First-principles data

HSE12s gives neutral palladium on the silver site in ScPd2AgGa2 (P-3m1, #164) (36-site supercell) a density of states within about 0.4 eV of the Fermi energy of 0.339 states/eV per atom.

hybrid DFT (HSE06) gives the neutral titanium vacancy (next to 3 Ti, 12 Zn and 1 Zr) in ZrTi3Zn8 (P3m1, #156) (36-site supercell) a density of states within about 0.4 eV of the Fermi energy of 0.368 states/eV per atom, a spin polarisation of the electronic states near the Fermi level of -5.62 %, a total spin magnetic moment of the cell of 15.13 Bohr magnetons and a largest on-site spin moment of 1.477 Bohr magnetons.

DFT (r2SCAN) gives gallium substituting for germanium (site 1 of 3) in MnFe6Ge6 (P6/mmm, #191) (doped with 16.7% gallium) a density of states within about 0.4 eV of the Fermi energy of 0.406 states/eV per atom, a spin polarisation of the electronic states near the Fermi level of -26.99 %, a total spin magnetic moment of the cell of 16.81 Bohr magnetons and a largest on-site spin moment of 4.012 Bohr magnetons.

WC gives tin substituting for tantalum in TaZnAl2 (P4/mmm, #123) (1-in-8 replacement) a density of states within about 0.4 eV of the Fermi energy of 0.414 states/eV per atom.

DFT (LDA) gives zinc substituting for cobalt in B2 cobalt monosilicide (doped with 12.5% zinc) a density of states within about 0.4 eV of the Fermi energy of 0.764 states/eV per atom, a total spin magnetic moment of the cell of 0.000 Bohr magnetons and a largest on-site spin moment of 0.000 Bohr magnetons.

DFT (LDA) predicts that a neutral Si-on-Au antisite (site 1 of 3) in Sr2Au4ZnSi3 (P-4m2) (30-atom cell) has a density of states within about 0.4 eV of the Fermi energy of 0.383 states/eV per atom.

hybrid DFT (HSE06) predicts that cadmium substituting for vanadium (7-fold site) in V5Se4 (I4/m, #87) (1-in-15 replacement) has a density of states within about 0.4 eV of the Fermi energy of 0.414 states/eV per atom.

HISS predicts that Sr2Ag4ZnAl3 (P-4m2) has a density of states within about 0.4 eV of the Fermi energy of 0.399 states/eV per atom.

DFT (r2SCAN) gives Sc2ZnAl3 (R-3m, #166) a density of states within about 0.4 eV of the Fermi energy of 0.626 states/eV per atom.

DFT (PBEsol) predicts that Ge substituting for As in In2Ga2N3As (P3m1) (1 in 4) has a density of states within about 0.4 eV of the Fermi energy of 0.101 states/eV per atom.

OFR2 predicts that Zr2S3 (R-3, #148) has a density of states within about 0.4 eV of the Fermi energy of 0.448 states/eV per atom.

hybrid DFT (HSE06) gives the neutral hafnium vacancy in Hf2NiAl3 (R-3m, #166) (24-site supercell) a density of states within about 0.4 eV of the Fermi energy of 0.490 states/eV per atom.

HISS predicts that neutral indium on the niobium site in Nb2In (I4/mmm, #139) (27-site supercell) has a density of states within about 0.4 eV of the Fermi energy of 0.479 states/eV per atom.

HSEsol gives NiCu3 (I4/mmm, #139) a density of states within about 0.4 eV of the Fermi energy of 0.283 states/eV per atom.

AM05 predicts that the neutral germanium vacancy in Hf3Co4Ge2Si2 (Immm, #71) (33-site supercell) has a density of states within about 0.4 eV of the Fermi energy of 0.700 states/eV per atom.

DFT (LDA) gives WMo2Ru5 (Fmm2, #42) a density of states within about 0.4 eV of the Fermi energy of 0.845 states/eV per atom.

hybrid DFT (HSE06) predicts that gold substituting for cobalt in Nb3Mo3CoAl (R3, #146) (1-in-4 replacement) has a density of states within about 0.4 eV of the Fermi energy of 0.654 states/eV per atom, a spin polarisation of the electronic states near the Fermi level of 6.43 %, a total spin magnetic moment of the cell of 8.549 Bohr magnetons and a largest on-site spin moment of 2.236 Bohr magnetons.

DFT (r2SCAN) gives WAu4 (I4/m) a density of states within about 0.4 eV of the Fermi energy of 0.802 states/eV per atom.

DFT (r2SCAN) gives the neutral palladium vacancy (site 3 of 4) in Ca2Pd7GaP3 (I-4m2, #119) (26-site supercell) a density of states within about 0.4 eV of the Fermi energy of 0.369 states/eV per atom.

DFT (PBEsol) gives bismuth substituting for iron in iron monoboride (Cmcm, #63) (1-in-12 replacement) (remark: doubtful: it relaxed to a cell whose proportions differ from the given one's by over 8%) a density of states within about 0.4 eV of the Fermi energy of 0.671 states/eV per atom, a spin polarisation of the electronic states near the Fermi level of -24.30 %, a total spin magnetic moment of the cell of 5.58 Bohr magnetons and a largest on-site spin moment of 1.052 Bohr magnetons.

rev-vdW-DF2 gives antimony substituting for sulfur in TaSnS2Se2 (P-3m1, #164) (1-in-8 replacement) a density of states within about 0.4 eV of the Fermi energy of 0.380 states/eV per atom.

SOGGA gives lutetium substituting for lanthanum in LaRuGeSi2 (I4mm, #107) (1-in-9 replacement) a density of states within about 0.4 eV of the Fermi energy of 0.374 states/eV per atom.

BEEF-vdW predicts that a neutral C interstitial in Ag2In (Pnma) (24-atom cell) has a density of states within about 0.4 eV of the Fermi energy of 0.283 states/eV per atom.

DFT (r2SCAN) predicts that Ca4Ir4SO13 (P1, #1) (closely spaced impurity pair) has a density of states within about 0.4 eV of the Fermi energy of 0.634 states/eV per atom and a defect–defect interaction energy (negative if attractive) of -0.345 eV.

DFT (r2SCAN) predicts that the neutral lanthanum vacancy in LaNiSiN (P4/nmm, #129) (32-site supercell) has a density of states within about 0.4 eV of the Fermi energy of 0.424 states/eV per atom.

DFT (PBEsol) gives neutral lithium on the manganese site in LiCu3MnS4 (P-43m, #215) (36-site supercell) (remark: doubtful: the average over energy may be far from the value at the Fermi level itself, and can even change the other way) a density of states within about 0.4 eV of the Fermi energy of 0.472 states/eV per atom and a spin polarisation of the electronic states near the Fermi level of 53.51 %.

DFT (PBEsol) predicts that LaPt3Al2 (Cmcm) has a density of states within about 0.4 eV of the Fermi energy of 0.454 states/eV per atom.

vdW-DF2 predicts that Heusler MnCo2Sn has a density of states within about 0.4 eV of the Fermi energy of 0.668 states/eV per atom, a spin polarisation of the electronic states near the Fermi level of 6.77 % and a largest on-site spin moment of 3.409 Bohr magnetons. When it is measured, the ordered moment is 3.6 μB (L2_1, for Mn).

DFT (PBEsol) gives TiAu4 (I4/m) (remark: doubtful: the average over energy may be far from the value at the Fermi level itself, and can even change the other way) a density of states within about 0.4 eV of the Fermi energy of 0.736 states/eV per atom.

BEEF-vdW predicts that the neutral tantalum vacancy (next to 10 Ir and 2 Ta) in Ta3Ir5 (Cmmm, #65) (32-site supercell) has a density of states within about 0.4 eV of the Fermi energy of 0.642 states/eV per atom.

MS-PBEl predicts that Sr3Ru4Sn4 (I-43m, #217) has a density of states within about 0.4 eV of the Fermi energy of 0.677 states/eV per atom.

MS-PBEl predicts that YV4Fe8 (I4/mmm) (remark: doubtful) has a density of states within about 0.4 eV of the Fermi energy of 0.861 states/eV per atom, a spin polarisation of the electronic states near the Fermi level of -0.28 % and a largest on-site spin moment of 1.860 Bohr magnetons.